Relaxed structures from a DFT study of a vacancy of Sr in SrTiO3 (I4/mcm)

They can include metastable forms and reference structures, such as a clean host or a free molecule. Learned potentials proposed many of the starting structures, and made any amorphous part.

A periodic cell (O78Sr25Ti26), relaxed in HSE06:
129
Lattice="11.0356 -5.5178 0 8.2767 8.2767 3.913 -2.7588 2.759 11.7386" pbc="T T T"
Sr 11.048 -2.801 1.933
Sr 8.274 -0.061 1.925
Sr 2.753 -0.019 1.904
O 8.342 -2.699 1.981
O 5.496 0.035 1.98
O 10.98 0.01 1.998
Sr 5.511 2.69 1.981
O 2.816 2.806 1.978
Ti 8.305 -2.809 3.833
O 6.94 4.216 3.844
Ti 5.491 5.524 3.788
Ti 11.032 5.479 3.828
O 9.647 -4.166 3.913
O 4.209 -1.4 3.943
O 6.963 -1.299 3.916
O 12.473 -1.307 3.907
Ti 5.501 -0.047 3.881
Ti 11.017 -0.038 3.877
O 1.37 1.443 3.912
O 4.11 1.37 3.948
O 6.861 1.457 3.915
O 12.379 1.467 3.899
Ti 2.755 2.725 3.875
Ti 8.243 2.725 3.864
O 12.471 4.237 3.908
O 9.616 6.876 3.921
O 9.722 -1.403 3.985
O 15.101 1.325 4.036
O 9.618 1.364 3.975
Ti 13.832 2.701 3.954
O 4.201 4.127 3.954
O 9.716 4.125 3.956
O 15.21 4.152 4.031
O 6.904 6.925 3.972
Sr 11.007 -2.778 5.842
Sr 2.766 0.024 5.847
Sr 8.257 -0.026 5.845
Sr 5.505 2.729 5.84
Sr 11.027 2.702 5.828
Sr 16.567 2.713 5.814
Sr 8.248 5.477 5.794
Sr 13.822 5.485 5.83
O 8.28 -2.774 5.899
Sr 13.787 -0.052 5.856
O 5.531 0.021 5.895
O 11.098 0.021 5.893
O 2.739 2.775 5.895
O 8.226 2.812 5.884
O 13.749 2.785 5.882
O 5.587 5.51 5.901
O 11.063 5.575 5.883
O 8.335 8.247 5.922
Ti 5.51 5.465 7.745
Ti 11.042 5.451 7.687
Ti 8.156 -2.795 7.803
O 6.883 -1.378 7.78
O 9.619 -1.304 7.813
Ti 5.451 -0.107 7.818
Ti 11 -0.077 7.775
O 9.707 1.446 7.782
O 4.214 1.49 7.826
O 15.248 1.465 7.78
Ti 2.754 2.695 7.792
Ti 8.245 2.694 7.771
Ti 13.788 2.697 7.819
O 12.398 4.13 7.846
O 4.094 4.23 7.824
O 9.647 4.215 7.807
O 15.168 4.215 7.79
Ti 8.296 8.215 7.771
O 1.455 1.335 7.877
O 6.969 1.368 7.866
O 12.491 1.362 7.868
O 1.334 4.107 7.87
O 6.862 4.119 7.9
O 6.981 6.873 7.874
O 9.757 6.932 7.982
Sr 13.949 5.556 9.633
Sr 8.231 -0.065 9.74
Sr 10.982 2.639 9.696
Sr 5.524 2.707 9.742
Sr 2.759 5.443 9.717
Sr 8.248 5.469 9.721
Sr 5.54 8.258 9.686
O 8.37 -2.727 9.798
Sr 2.774 0.016 9.822
O 11.011 0.034 9.802
O 5.514 0.083 9.805
Sr -0.014 2.74 9.756
O 13.899 2.749 9.795
O 2.799 2.79 9.809
O 8.351 2.793 9.811
O 5.483 5.564 9.821
O 8.282 8.343 9.82
O 11.105 5.459 9.88
O 12.003 4.638 10.681
Ti 5.531 -0.119 11.655
Ti 11.029 -0.057 11.695
O 1.325 1.497 11.73
O 6.846 1.488 11.724
O 12.293 1.659 11.706
Ti 13.907 2.593 11.701
Ti 2.784 2.708 11.707
Ti 8.286 2.679 11.696
O 15.209 4.075 11.722
O 6.989 4.249 11.72
O 1.488 4.308 11.735
Ti 5.569 5.417 11.682
O 6.79 7.02 11.742
O 12.268 7.077 11.744
Ti 8.171 8.305 11.679
O 9.764 -1.401 11.783
O 7.009 -1.276 11.812
O 4.072 1.349 11.776
O 9.583 1.338 11.795
O 4.244 4.081 11.782
O 4.023 6.791 11.821
O 9.53 6.841 11.754
O 6.951 9.74 11.767
O 9.727 4.112 11.88
Ti 10.861 5.613 11.935
Sr 10.992 2.696 13.729
O 13.708 2.786 13.674
O 5.576 5.527 13.719
Sr 8.214 5.473 13.738
O 11.057 5.537 13.729
Sr 5.508 8.272 13.69
O 8.259 8.293 13.712
Ti 16.497 5.447 15.55

A periodic cell (O78Sr25Ti26, net moment 2 μB), relaxed in HSE06:
129
Lattice="11.0356 -5.5178 0 8.2767 8.2767 3.913 -2.7588 2.759 11.7386" pbc="T T T"
Ti 0.003 0.017 0.038
O 8.295 -2.811 1.921
O 5.534 -0.054 1.915
O 10.972 -0.052 1.928
O 2.768 2.637 1.928
Sr 11.063 -2.724 1.986
Sr 2.761 0.004 1.982
Sr 8.285 0.012 1.981
Sr 5.502 2.789 1.986
O 9.671 -4.199 3.878
Ti 8.29 -2.725 3.946
O 12.39 -1.472 3.946
O 4.153 -1.437 3.872
O 6.911 -1.444 3.878
O 9.657 -1.444 3.888
Ti 5.504 0.024 3.943
Ti 11.088 0.044 3.932
O 1.391 1.313 3.885
O 4.159 1.312 3.881
O 6.911 1.321 3.872
O 9.666 1.311 3.884
Ti 2.76 2.846 3.918
Ti 13.801 2.754 3.941
O 4.193 4.051 3.94
O 6.932 4.075 3.878
O 9.684 4.076 3.874
O 12.441 4.097 3.884
O 15.185 4.093 3.891
Ti 5.469 5.554 3.923
O 6.924 6.834 3.888
O 9.677 6.839 3.876
O 12.383 1.378 3.954
O 15.237 1.376 3.954
Ti 8.273 2.774 3.951
Ti 11.043 5.524 3.957
O 8.29 -2.816 5.836
O 5.538 -0.053 5.829
O 11.033 -0.057 5.834
O 2.776 2.694 5.832
O 8.293 2.703 5.829
O 13.806 2.726 5.832
O 5.548 5.457 5.833
O 11.051 5.466 5.824
O 8.293 8.226 5.831
Sr 11.046 -2.747 5.893
Sr 2.764 0.004 5.894
Sr 8.294 0.004 5.883
Sr 13.8 0.014 5.87
Sr 5.522 2.765 5.887
Sr 11.041 2.758 5.896
Sr 16.561 2.766 5.89
Sr 8.269 5.518 5.883
Sr 13.801 5.512 5.887
O 6.912 -1.442 7.792
O 9.668 -1.441 7.798
O 1.393 1.323 7.791
O 4.158 1.322 7.794
O 6.914 1.318 7.791
O 9.671 1.321 7.795
O 12.428 1.319 7.781
O 15.186 1.316 7.778
Ti 2.768 2.78 7.845
O 1.396 4.08 7.785
O 4.151 4.079 7.783
O 6.91 4.076 7.794
O 9.669 4.081 7.787
O 12.427 4.08 7.796
O 15.186 4.075 7.793
Ti 5.529 5.542 7.846
O 6.907 6.836 7.788
O 9.667 6.837 7.785
Ti 8.268 -2.763 7.862
Ti 5.51 -0.001 7.859
Ti 11.036 0.015 7.866
Ti 8.275 2.767 7.878
Ti 13.799 2.78 7.871
Ti 11.03 5.53 7.881
Ti 8.292 8.311 7.864
O 8.286 -2.817 9.744
O 5.53 -0.061 9.743
O 11.055 -0.054 9.739
O 2.774 2.713 9.739
O 8.29 2.706 9.736
O 13.814 2.7 9.738
O 5.527 5.466 9.738
O 11.047 5.474 9.731
O 8.287 8.222 9.743
Sr 2.767 0.001 9.807
Sr 8.281 -0.001 9.808
Sr 0.005 2.774 9.815
Sr 5.537 2.765 9.816
Sr 11.038 2.764 9.841
Sr 2.766 5.524 9.804
Sr 8.284 5.52 9.814
Sr 13.795 5.52 9.808
Sr 5.512 8.28 9.817
O 6.911 -1.443 11.703
O 9.671 -1.439 11.698
O 1.395 1.328 11.698
O 4.158 1.324 11.701
O 6.908 1.318 11.698
O 9.636 1.293 11.658
O 12.468 1.296 11.66
O 1.399 4.081 11.705
O 4.154 4.083 11.701
O 6.914 4.072 11.696
O 9.636 4.129 11.659
O 12.47 4.13 11.654
O 15.194 4.077 11.699
O 4.167 6.839 11.709
O 6.919 6.835 11.701
O 9.678 6.849 11.696
O 12.43 6.851 11.691
O 6.914 9.595 11.708
Ti 5.524 0.026 11.775
Ti 11.03 0.074 11.817
Ti 2.748 2.787 11.77
Ti 8.324 2.786 11.825
Ti 13.738 2.777 11.821
Ti 5.517 5.535 11.774
Ti 11.035 5.489 11.832
Ti 8.293 8.281 11.78
O 13.882 2.718 13.667
O 5.541 5.459 13.654
Sr 8.3 5.505 13.728
Sr 13.777 5.504 13.728
O 11.056 5.563 13.663
O 8.296 8.219 13.654
Sr 5.52 8.275 13.723

A periodic cell (O78Sr25Ti26, charge -1, net moment 1 μB), relaxed in HSE06:
129
Lattice="11.0356 -5.5178 0 8.2767 8.2767 3.913 -2.7588 2.759 11.7386" pbc="T T T"
Sr 2.759 -0.001 1.938
O 5.525 0.049 1.941
Sr 8.277 -0.039 1.938
Sr 11.039 -2.766 1.951
O 8.343 -2.724 1.986
O 11.008 0.021 1.99
Sr 5.493 2.705 2.001
O 2.806 2.811 1.954
O 6.983 4.214 3.844
Ti 10.999 5.519 3.828
Ti 5.454 5.579 3.796
O 9.655 -4.209 3.886
Ti 8.293 -2.769 3.851
O 4.242 -1.433 3.888
O 7.006 -1.304 3.897
O 12.503 -1.298 3.897
Ti 5.489 -0.014 3.941
Ti 11.011 0.005 3.889
O 4.1 1.348 3.907
O 1.368 1.449 3.912
O 6.86 1.465 3.913
O 12.371 1.467 3.925
Ti 2.738 2.758 3.914
Ti 8.223 2.768 3.858
O 4.237 4.105 3.931
O 9.753 4.09 3.934
O 12.512 4.225 3.92
O 9.625 6.828 3.904
O 9.761 -1.435 3.961
O 9.616 1.329 3.964
O 15.105 1.304 4.022
Ti 13.803 2.777 3.963
O 15.219 4.134 4.022
O 6.906 6.931 3.984
O 5.523 -0.001 5.819
Sr 8.273 -0.011 5.849
Sr 11.018 2.715 5.836
Sr 5.502 2.761 5.845
Sr 16.548 2.753 5.822
Sr 8.237 5.496 5.802
Sr 13.827 5.515 5.85
O 8.32 -2.795 5.874
Sr 11.008 -2.763 5.857
Sr 2.762 0.046 5.867
O 11.083 0.011 5.888
Sr 13.774 -0.024 5.862
O 2.753 2.79 5.863
O 8.25 2.815 5.878
O 13.776 2.775 5.882
O 5.585 5.498 5.893
O 11.052 5.547 5.879
O 8.379 8.227 5.913
Ti 5.503 5.488 7.747
Ti 11.038 5.471 7.688
Ti 8.149 -2.765 7.813
O 6.917 -1.426 7.756
O 9.621 -1.305 7.823
Ti 5.464 -0.064 7.848
Ti 11.008 -0.074 7.795
O 6.976 1.345 7.824
O 4.208 1.534 7.811
O 9.713 1.452 7.782
O 15.278 1.477 7.777
Ti 2.772 2.7 7.831
Ti 8.246 2.706 7.773
Ti 13.782 2.72 7.832
O 12.395 4.103 7.843
O 9.639 4.216 7.822
O 15.16 4.218 7.804
O 4.081 4.253 7.826
Ti 8.277 8.245 7.768
O 1.472 1.313 7.85
O 12.508 1.347 7.852
O 1.319 4.103 7.852
O 6.848 4.097 7.887
O 7.014 6.844 7.851
O 9.799 6.93 7.99
Sr 8.226 -0.056 9.746
Sr 10.975 2.645 9.707
Sr 2.758 5.447 9.725
Sr 8.262 5.48 9.72
Sr 13.963 5.585 9.65
Sr 5.543 8.28 9.688
O 8.37 -2.741 9.806
Sr 2.769 0.045 9.841
O 11.026 0.039 9.795
O 5.548 0.084 9.847
Sr 5.531 2.721 9.76
O 13.896 2.726 9.79
Sr -0.008 2.756 9.763
O 2.778 2.786 9.794
O 8.32 2.768 9.797
O 5.503 5.578 9.811
O 8.279 8.327 9.812
O 11.13 5.457 9.871
O 12.022 4.638 10.679
Ti 5.528 -0.067 11.664
Ti 11.028 -0.053 11.726
O 1.321 1.497 11.739
O 12.282 1.678 11.714
Ti 13.912 2.59 11.706
Ti 8.315 2.706 11.704
O 15.229 4.044 11.704
O 4.268 4.063 11.739
O 1.507 4.322 11.73
O 7.002 4.262 11.71
Ti 5.58 5.43 11.681
O 9.497 6.796 11.735
Ti 8.177 8.318 11.68
O 9.795 -1.433 11.768
O 7.046 -1.281 11.822
O 4.065 1.334 11.771
O 9.561 1.308 11.769
O 6.833 1.5 11.758
Ti 2.784 2.729 11.757
O 9.738 4.069 11.83
O 4.002 6.764 11.819
O 6.768 7.034 11.755
O 12.208 7.078 11.773
O 6.989 9.736 11.778
Ti 10.9 5.657 11.929
Sr 10.986 2.725 13.731
O 13.731 2.794 13.671
O 5.575 5.508 13.708
Sr 8.224 5.489 13.728
O 11.023 5.499 13.725
Sr 5.493 8.301 13.684
O 8.302 8.275 13.712
Ti 16.473 5.489 15.562

A periodic cell (O78Sr25Ti26, charge -2), relaxed in HSE06:
129
Lattice="11.0356 -5.5178 0 8.2767 8.2767 3.913 -2.7588 2.759 11.7386" pbc="T T T"
Ti 0.014 0.025 0.043
O 8.386 -2.821 1.916
O 5.429 -0.068 1.909
O 10.904 -0.056 1.923
O 2.844 2.638 1.926
Sr 11.073 -2.715 1.987
Sr 2.766 0.012 1.983
Sr 8.289 0.019 1.981
Sr 5.508 2.799 1.989
O 6.955 -1.4 3.805
O 1.334 1.356 3.815
O 6.856 1.364 3.792
O 6.97 4.111 3.827
O 12.476 4.138 3.816
O 6.871 6.872 3.827
O 9.613 -4.257 3.948
O 4.196 -1.492 3.939
O 9.698 -1.497 3.942
O 12.426 -1.436 3.9
Ti 5.516 0.033 3.948
Ti 11.099 0.053 3.934
O 4.108 1.26 3.94
O 9.614 1.258 3.933
O 12.335 1.416 3.891
Ti 13.813 2.767 3.95
Ti 2.766 2.851 3.926
O 9.72 4.025 3.948
Ti 5.482 5.563 3.936
O 9.626 6.791 3.943
Ti 8.299 -2.719 3.951
O 15.19 1.33 4.008
Ti 8.284 2.782 3.956
O 4.225 4.006 3.992
O 15.219 4.044 3.952
Ti 11.056 5.533 3.959
O 8.194 -2.811 5.83
O 5.63 -0.053 5.824
O 11.109 -0.054 5.832
O 2.687 2.68 5.831
O 8.198 2.682 5.826
O 13.712 2.721 5.828
O 5.626 5.456 5.831
O 11.145 5.467 5.82
O 8.193 8.224 5.829
Sr 11.056 -2.737 5.889
Sr 2.772 0.009 5.899
Sr 8.31 0.007 5.886
Sr 13.802 0.021 5.873
Sr 5.528 2.768 5.893
Sr 11.048 2.762 5.9
Sr 16.565 2.774 5.893
Sr 8.274 5.527 5.882
Sr 13.812 5.519 5.891
O 9.61 -1.397 7.737
O 4.201 1.364 7.732
O 9.716 1.368 7.738
O 15.233 1.364 7.719
O 4.09 4.127 7.71
O 9.606 4.128 7.712
O 15.126 4.123 7.727
O 9.712 6.882 7.716
O 12.473 1.262 7.84
Ti 2.779 2.787 7.848
O 1.34 4.025 7.843
O 6.851 4.017 7.848
Ti 8.283 -2.754 7.866
O 6.857 -1.496 7.861
Ti 5.525 0.007 7.866
Ti 11.048 0.023 7.87
O 1.43 1.274 7.864
O 6.956 1.26 7.858
Ti 8.288 2.776 7.879
Ti 13.808 2.788 7.878
O 12.366 4.022 7.856
Ti 5.538 5.546 7.853
Ti 11.042 5.538 7.883
O 6.952 6.778 7.855
Ti 8.3 8.315 7.868
O 8.372 -2.827 9.741
O 5.432 -0.065 9.74
O 10.969 -0.058 9.737
O 2.866 2.716 9.736
O 8.37 2.708 9.732
O 13.888 2.7 9.732
O 5.432 5.449 9.733
O 10.954 5.467 9.724
O 8.381 8.221 9.74
Sr 2.775 0.007 9.81
Sr 8.292 0.004 9.81
Sr 0.01 2.781 9.813
Sr 5.545 2.768 9.823
Sr 11.05 2.771 9.848
Sr 2.771 5.529 9.81
Sr 8.294 5.52 9.826
Sr 13.807 5.527 9.812
Sr 5.517 8.286 9.823
O 6.945 -1.407 11.63
O 12.424 1.33 11.607
O 1.342 1.366 11.619
O 6.862 1.351 11.635
O 1.432 4.117 11.643
O 6.942 4.106 11.641
O 12.498 4.159 11.607
O 6.866 6.874 11.623
O 12.378 6.888 11.619
O 6.952 9.637 11.636
O 9.597 1.255 11.71
O 9.66 4.096 11.703
O 9.701 -1.484 11.76
Ti 5.539 0.034 11.78
Ti 11.046 0.082 11.82
O 4.111 1.277 11.765
Ti 2.758 2.795 11.775
Ti 8.341 2.798 11.825
Ti 13.757 2.785 11.831
O 4.184 4.037 11.775
O 15.228 4.029 11.752
Ti 5.531 5.542 11.779
Ti 11.054 5.502 11.837
O 4.118 6.79 11.757
O 9.627 6.807 11.76
Ti 8.302 8.289 11.783
O 8.186 8.21 13.65
O 13.816 2.708 13.664
O 5.629 5.471 13.65
Sr 8.311 5.515 13.73
Sr 13.791 5.509 13.735
O 11.132 5.563 13.659
Sr 5.514 8.283 13.726
